Computed values

r²SCAN+rVV10 predicts that a dangling bond on twofold Al-coordinated O with H added near the interface between amorphous Al<sub>2</sub>O<sub>3</sub> and a MoS<sub>2</sub> monolayer (1.3 Å into the amorphous Al2O3 from interface 1) (remark: one site in one model; the defect moves or rebonds away from this site; a lower structure may be missing; not checked against measurements) has a passivation energy relative to molecular H<sub>2</sub>, E<sub>F</sub> at mid-gap of single-layer MoS<sub>2</sub>, negative when exothermic of -1.88 eV. HSE06 gives an O vacancy with added 2 H near the interface of orthorhombic HfO2(100) on amorphous SiO2 (0.7 Å into the orthorhombic HfO2 from interface 1) (remark: one site in one model; a lower state of another sort isn't counted; not checked against measurements) a reaction energy for defect passivation by H<sub>2</sub> molecules (negative for exothermic), Fermi level at gap centre of orthorhombic-phase HfO<sub>2</sub> of -0.74 eV. HISS predicts that substitutional aluminum (Al_Ga) with additional hydrogen near the a-Al<sub>2</sub>O<sub>3</sub>/a-InGaZnO<sub>4</sub> heterointerface (2.6 Å into the amorphous InGaZnO4 from interface 2) (remark: one site in one model; not checked against measurements) has a ΔE of the passivation reaction with H<sub>2</sub> molecules as reference, E<sub>F</sub> = midgap of a-InGaZnO<sub>4</sub> (ΔE < 0 exothermic) of -2.40 eV. HSE06 gives 2 added H at a regular Ge-Ge bond near the nitridated GeO<sub>2</sub>/Ge(001) interface (1.1 Å into the Ge from interface 2) (remark: one site in one model; not checked against measurements) a passivation energy relative to H<sub>2</sub> molecules (negative if exothermic) with the Fermi level at Ge midgap of 0.58 eV. r²SCAN+rVV10 predicts that an O dangling bond (backed by three Hf) with added H near the interface of amorphous HfO2 on monolayer MoS2 (1.5 Å into the amorphous HfO2 from interface 2) (remark: one site in one model; a lower structure may be missing; not checked against measurements) has a passivation energy relative to molecular H<sub>2</sub>, E<sub>F</sub> at mid-gap of single-layer MoS<sub>2</sub>, negative when exothermic of -1.73 eV. HISS gives a (V_N + 2H) defect near the interface of Al<sub>2</sub>O<sub>3</sub> with the GaN(0001) substrate (0.9 Å into the GaN from interface 2, the N face, (000-1), of GaN against Al2O3) (remark: one site in one model; not checked against measurements) a ΔE(passivation) with H<sub>2</sub> molecules as the source or sink of atoms, for ε<sub>F</sub> at midgap in GaN (negative values exothermic) of -0.80 eV. r²SCAN predicts that P on Si's site with added H near the interface of HfO2 on Si(001) (8.5 Å into the Si from interface 1, the upper (001) face of Si against HfO2) (remark: one site in one model; the passivant doesn't stay bonded at the defect; not checked against measurements) has a passivation energy relative to H<sub>2</sub> molecules (negative if exothermic) with the Fermi level at Si midgap of 1.13 eV. HSE06 predicts that Mg on Ga's site with added H near the interface of amorphous Al2O3 on β-Ga2O3(-201) (2.2 Å into the β-Ga2O3 from interface 1) (remark: one site in one model; its depth differs with its charge; not checked against measurements) has a passivation reaction energy (negative if exothermic) exchanging atoms with H2 molecules (Fermi level at mid-gap of β-Ga2O3) of -1.60 eV. r²SCAN predicts that B on Si's site with added H near the interface of pseudomorphic Si0.75Ge0.25 on Si(001) (0.7 Å into the Si0.75Ge0.25 from interface 1) (remark: one site in one model; not checked against measurements) has a ΔE(passivation) with H<sub>2</sub> molecules as the source or sink of atoms, for ε<sub>F</sub> at midgap in Si<sub>0.75</sub>Ge<sub>0.25</sub> (negative values exothermic) of 0.70 eV. HISS predicts that an As vacancy with added H near the interface of Al2O3 on As-terminated GaAs(001) (0.7 Å into the GaAs from interface 1, the upper As-terminated (001) face of GaAs against Al2O3) (remark: one site in one model; includes a wider rearrangement of the stack; the defect moves or rebonds away from this site; its depth differs with its charge; not checked against measurements) has a ΔE(passivation) with H<sub>2</sub> molecules as the source or sink of atoms, for ε<sub>F</sub> at midgap in GaAs (negative values exothermic) of -0.82 eV. HSE06 predicts that an O vacancy with added H near the interface of Al2O3 on 4H-SiC(0001) (0.8 Å into the amorphous Al2O3 from interface 1, the Si face, (0001), of 4H-SiC against Al2O3) (remark: one site in one model; includes a wider rearrangement of the stack; not checked against measurements) has an energy change on passivation with the atomic chemical potential set by H<sub>2</sub> molecules and the Fermi level at the center of the 4H-SiC bandgap (negative if energy is released) of -1.05 eV. r²SCAN predicts that near-interface Si dangling bond (back-bonds: 2 Si, 1 O) + H, Al<sub>2</sub>O<sub>3</sub>/SiO<sub>2</sub>/Si(001) (0.6 Å into the Si from interface 1, the upper (001) face of Si against SiO2) (remark: one site in one model; a lower structure may be missing; the same calculation in HSE06 missed its lab check) has a passivation energy relative to H<sub>2</sub> molecules (negative if exothermic) with the Fermi level at Si midgap of -1.32 eV.